First-principles data

Calculations on an O atom (bonded to 2 In and 1 Zn; 3.42 Å from the defect) at an O vacancy holding one H (charge +1; as H on metal; the missing O was bonded to 2 In and 1 Ga; nearest metals Ga at 1.7 Å, In at 2.1 Å, Zn at 3.3 Å, In at 3.4 Å and In at 3.6 Å) in low-density a-InGaZnO4 model with ρ = 4.75 g·cm⁻³ with HSE06 on r2SCAN geometries (remark: such values missed their lab check; a learned potential made the glass; includes a lasting rearrangement of the glass) yield a ¹⁷O quadrupolar coupling constant C_Q of 4.68 MHz.